{"compound": "ZnB2O4", "space_group": "C2/c", "method": "r2SCAN meta-GGA", "minimum optical phonon frequency ω_min at the Γ point (imaginary modes negative) [cm-1]": 131.4}
{"compound": "ScGaAl2O6", "space_group": "No. 160", "method": "r2SCAN meta-GGA", "minimum optical phonon frequency ω_min at the Γ point (imaginary modes negative) [cm-1]": 117.7, "⟨ε∞⟩": 3.621, "mean long-wavelength refractive index": 1.903, "extraordinary minus ordinary refractive index": -0.060}
{"compound": "Cu6SnWSe4S4", "space_group": "No. 44", "system": "+2.4% biaxial strain in the (010) plane", "method": "r2SCAN meta-GGA", "minimum optical phonon frequency ω_min at the Γ point (imaginary modes negative) [cm-1]": 50.88}
{"compound": "CaMgC4", "space_group": "No. 65", "method": "PET-MAD-S 1.6 (machine-learned potential)", "minimum optical phonon frequency ω_min at the Γ point (imaginary modes negative) [cm-1]": -126.9}
{"compound": "WSeCl4", "space_group": "No. 2", "system": "on the lattice of WSCl4", "method": "HSE06+D3(BJ)", "minimum optical phonon frequency ω_min at the Γ point (imaginary modes negative) [cm-1]": 42.77}
{"compound": "vanadium aluminum carbide MAX phase", "space_group": "No. 194", "method": "MACE-MPA-0 (machine-learned potential)", "minimum optical phonon frequency ω_min at the Γ point (imaginary modes negative) [cm-1]": 102.5}
{"compound": "T′-lanthanum cuprate", "space_group": "No. 139", "method": "CHGNet 0.3.0 (machine-learned potential)", "minimum optical phonon frequency ω_min at the Γ point (imaginary modes negative) [cm-1]": 90.28}
{"compound": "PbSnS2", "space_group": "No. 59", "method": "GGA-PBEsol", "minimum optical phonon frequency ω_min at the Γ point (imaginary modes negative) [cm-1]": -83.45}
{"compound": "Cd3HgS2Se2", "space_group": "No. 160", "system": "+3.38% shear strain between [0001] and [11-20]", "method": "GGA-PBEsol", "minimum optical phonon frequency ω_min at the Γ point (imaginary modes negative) [cm-1]": 20.71}
{"compound": "KHBr2", "space_group": "No. 166", "method": "WC", "minimum optical phonon frequency ω_min at the Γ point (imaginary modes negative) [cm-1]": 51.36}
{"compound": "Mn2CoIn", "space_group": "F-43m", "system": "-1.5% biaxial strain in the (111) plane", "method": "HISS", "remark": "not the ground state; doubtful", "minimum optical phonon frequency ω_min at the Γ point (imaginary modes negative) [cm-1]": 128.3}
{"compound": "In2Ga4AlP7", "space_group": "No. 44", "system": "+2% uniaxial strain along [100], other dimensions held", "method": "r2SCAN meta-GGA", "minimum optical phonon frequency ω_min at the Γ point (imaginary modes negative) [cm-1]": 54.00, "⟨ε∞⟩": 9.303, "mean long-wavelength refractive index": 3.050}